PBE+U predicts that Ag1 Cr2 K2 O8 Rb1 (P3̄m1, #164) (remark: doubtful) has a CBM effective mass of 3.87 m_e.